First-principles data

With r2SCAN+D3(BJ), we obtain for bismuth incorporated on the sulfur sublattice in 2H-gallium monosulfide (1-in-16 replacement) a lattice constant a of 3.590 Å, a lattice constant c of 15.99 Å, a mean distance from the doped site to its 3 nearest neighbours of 2.722 Å and a change in volume per atom of 3.754 %.
With HSE06 hybrid DFT, we obtain for Cd4Te2SSe in Cm a calculated band gap of 1.31 eV.
With DD-r2SCANH, we obtain for selenium incorporated on the chlorine sublattice in N5S5Cl in C2/c (1-in-4 replacement) a calculated widest gap near the Fermi level of 1.776 eV, a calculated gap between filled and empty levels of 1.776 eV, a net spin moment of the cell of 1 μB and a largest spin moment on one atom of 0.655 μB.
Calculations on GaZn2Ti3 in P4/mmm with PET-MAD-S 1.6 (machine-learned potential) yield a formation energy of -0.34 eV/atom.
With MACE-MPA-0 (machine-learned potential), we obtain for Ca8Sr4Ba (100) in C2/m (6.3 Å thick film) a surface energy of 0.39 J/m2.
With r2SCAN meta-GGA, we obtain for WNb2TiC2 in Pm a density of states within about 0.4 eV of the Fermi level of 0.451 states/eV per atom.
Calculations on MnPbTeO6 in P312 with r2SCAN+rVV10 (remark: not the ground state) yield a calculated widest gap near the Fermi level of 1.542 eV and a calculated gap between filled and empty levels of 1.542 eV.
Calculations on a sheet of OsLi2Cl6 in R-3 (1-layer) with DFT-LDA yield a work function of 6.41 eV.
Calculations on GePbC (11-20) in P-3m1 (7.7 Å thick film) with r2SCAN meta-GGA (remark: doubtful) yield a density of states within about 0.2 eV of the Fermi level of 0.469 states/eV per atom.
With MS1, we obtain for WV2HfN2 (110) in P4mm (8.7 Å thick film) (remark: doubtful: it includes the strain energy of another functional's geometry) a surface energy of 1.87 J/m2.
Calculations on AuAg3Pd4V4 in C2 with WC yield a density of states within about 0.4 eV of the Fermi level of 0.849 states/eV per atom.
With r2SCAN+D3(BJ), we obtain for ReInBa2O6 in Fm-3m a density of states within about 0.4 eV of the Fermi level of 0.327 states/eV per atom, a spin polarisation near the Fermi level of 99.99 % and a largest spin moment on one atom of 1.118 μB.
Calculations on lead incorporated on the gallium sublattice in GaTa4Te4Se4 in F-43m (1-in-4 replacement) with PET-MAD-S 1.6 (machine-learned potential) yield a substitution energy of 1.42 eV.
With r2SCAN meta-GGA, we obtain for a neutral indium vacancy defect in spinel magnesium indium selenide (cell size N_atoms = 28) a mean outward shift of the defect site's first shell of neighbours of -0.016 Å and a largest shift of a host atom of 0.167 Å.
Calculations on RhAsS (001) in P213 (14.4 Å thick film) with MVS yield an ionization energy of 5.29 eV.
With M11, we obtain for a neutral hafnium vacancy defect in magnesium hafnate (MgHfO3) in R-3 (cell size N_atoms = 40) a calculated widest gap near the Fermi level of 3.765 eV, a calculated gap between filled and empty levels of 0.000 eV, a net spin moment of the cell of 4 μB and a largest spin moment on one atom of 0.693 μB.